- Cd2GaS2Sb (No. 36), (150) surface: r²SCAN+rVV10 surface energy 0.5 J/m²
- B2NiO6Zn (No. 148), (10-17) surface, spin-unpolarized: r²SCAN+U surface energy 1.2 J/m²
- disilicon dinitride oxide (Si2ON2) (No. 60), (120) surface: r2SCAN surface energy 2.2 J/m²
- Ga3InN4 (No. 186), (11-20) surface: r2SCAN surface energy 1.8 J/m²